Simulation summary

Q: What does r²SCAN+rVV10 give for SbH2AsO6 (space group P1)?
A: The theoretical energy gap is 3.1 eV.